Calculated properties

formula, space group, system, theory, remark, result
MgF2(110) facet, -, "reaction Mg* + 2 F* + 2 Zn(C2H5)2(g) → Mg vacancy + Mg(C2H5)2(g) + 2 ZnF(C2H5)(g) at a top Mg atom (originally bonded to 5 F), 1.58 nm² cell", ωB97M-V//r2SCAN+rVV10, r2SCAN+rVV10 missed its lab check on which materials etch, overall reaction energy per atom removed 7.90 eV
MgO, "Fm-3m, no. 225", "Mg-site Nb (Nb_Mg), net spin 1 μB at charge +2 and 2 μB at charge +1", DFT (r2SCAN), such energies were too low in their lab check, vertical emission energy if radiative (electron capture at charge +2) 1.56 eV; vertical photoionization energy (electron release from charge +1) 4.00 eV; vertical emission energy if radiative (hole capture at charge +1) 1.69 eV; vertical photoionization energy (hole release from charge +2) 4.14 eV
CaF2, Fm-3m, "Y on Ca's site, net spin 1 μB at charge 0 and 0 μB at charge -1, in a metastable form at charge 0", DD-r2SCAN, one charge is never the lowest (negative U), mass-weighted displacement ΔQ between the charge states (0/-1) 2.73 amu^½ Å; largest displacement of an atom between the charge states (0/-1) 0.37 Å
reaction Ir(EtCp)(cod)* → Ir(cyclo[C(CH2CH2)CHCHCHCH])(cod)* + H* on Ir(100), -, "cod: 1,5-cyclooctadiene", r2SCAN+rVV10//rev-vdW-DF2, the same calculation in rev-vdW-DF2 missed its lab check, activation barrier from the adsorbed reactant 0.41 eV; energy of the transition state relative to the gas-phase reactant -1.82 eV
three-N-backbonded Ga dangling bond plus OH near the interface between Si3N4 and the polar faces of GaN, -, "0.6 Å into the GaN from interface 1, the Ga face, (0001), of GaN against Si3N4", hybrid DFT (HSE06), "one site in one model; the site was built around H, so may be tight; a lower structure may be missing; the passivant also bonds to other atoms; its depth differs with its charge; not checked against measurements", binding energy (positive if bound) relative to a free OH radical (charge 0 before and after) 5.35 eV; binding energy (positive if bound) relative to a free OH radical (Fermi level at the VBM of GaN) 2.70 eV; binding energy (positive if bound) relative to a free OH radical (Fermi level at mid-gap of GaN) 4.30 eV
bare AlN(10-10), -, "ordered monolayer of the phosphonic acid C4H11O3P (R-PO(OH)2 → RPO3H* + H*, R = butyl, H* on a surface anion)", optB88-vdW on rev-vdW-DF2 geometries, "not checked against measurements; a small difference, which magnifies errors; at one density or more, protons moved, so the layer isn't quite the equation's product", "reaction energy per added molecule (on going from 2.59 to 3.24 per nm², negative if favourable) -7.2 eV"
(2 3 1) anti-phase boundary with a 1/2[1 -1 1] shift in CsCl-structured ScAl, -, -, DFT (PBEsol), not checked against measurements, antiphase boundary energy 0.423 J/m²
BN, F-43m, "interstitial Ta, in the lowest form on its migration path", DFT (PBEsol), not checked against measurements, "relaxation volume (charge +2, Fermi level at the valence band top) 25.3 Å³; relaxation volume (charge +2, Fermi level at the conduction band bottom) 26.2 Å³"
W, "Pm-3n, no. 223", solute Hf atoms, RPBE on r2SCAN geometries, the same calculation in r2SCAN missed its lab check on differences between solutes, "equilibrium activation energy of diffusion by vacancies, from its most stable site 6.43 eV"
oxygen interstitial near the interface between monoclinic HfO2(001) and amorphous SiO2, -, "5.5 Å into the amorphous SiO2 from interface 1, bonded to 1 O at charge +2, bonded to 2 Si at charge -2, Fermi level at the VBM of monoclinic HfO2, against O2 molecules", DFT (r2SCAN), one site in one model; the defect moves or rebonds away from this site; not checked against measurements, formation energy (charge 0) 1.10 eV
single F-for-O substitution in an amorphous oxide with cation composition In:Ga:Zn = 1:3:2, -, mean over sites, HSE06 + transition-state theory with r2SCAN prefactors, a learned potential made the glass; not checked against measurements; a lower hop is often missed; one hop doesn't show how mobile it is, "log10 of the lowest-barrier hop's rate per second (charge +1, F moves to another place, at 100 °C) -9.3; log10 of the lowest-barrier hop's rate per second (charge +1, F moves to another place, at 250 °C) -3.0; log10 of the lowest-barrier hop's rate per second (charge +1, F moves to another place, at 400 °C) 0.5"
breaking of the Si–H bond in SiH2(OH)-H by aqueous OH⁻, -, "3 further explicit waters, etchant at 1 mol/L, associative path", DLPNO-CCSD(T)/CBS//B3LYP-D4 plus ωB97M-V/SMD solvation, this method missed its lab check, Gibbs energy of the product complex relative to the separated reactants (25 °C) -92.0 kJ/mol
Cl diffusion along the coincidence interface of W(001) with TiN(001), -, "matched at 8:9 surface cells, rotated by 45°, TiN strained by -0.2% and -0.2%", RPBE, the same calculation in r2SCAN missed its lab check; an idealized interface, activation energy including any defect formation (along [010]) 2.77 eV
hexagonal La2O3, -, "La-site Al paired with La-site Y (Al_La–Y_La), charge -1, spin 1/2, about Cs symmetry, nucleus: Y with 7 O at 2.20 to 2.99 Å and 1 Al at 3.19 Å, part of the defect and with the most spin", hybrid DFT (HSE06), the isotropic part lacks core polarization, principal ⁸⁹Y hyperfine value (smallest in size) -6.71 MHz; principal ⁸⁹Y hyperfine value (middle in size) -7.51 MHz; principal ⁸⁹Y hyperfine value (largest in size) -10.5 MHz
InGaZnO4, P2/m, "Si on Ga's site next to a vacancy of Ga, with its cations ordered, net spin 1 μB at charge -1 and 0 μB at charge -2, in a metastable form at charge -1", hybrid DFT (HSE06), one charge is never the lowest (negative U), transition level above valence band (-1/-2) 1.36 eV; transition level below conduction band (-1/-2) 1.66 eV
a Ga dangling bond (backed by three N) near the interface of Si3N4 on the polar faces of Al0.25Ga0.75N, -, "0.6 Å into the Al0.25Ga0.75N from interface 1, the metal face, (0001), of Al0.25Ga0.75N against Si3N4, total charge 0, reaction: Ga-H → bare Ga + H on a nearby anion", RPBE + transition-state theory with a kT/h prefactor, one path at one site in one model; a route with other bond changes is lower; the products have a lower arrangement; not checked against measurements, log10 of the zero-point-corrected reverse rate per second (at 125 °C) 2.0; log10 of the zero-point-corrected reverse rate per second (at 400 °C) 6.7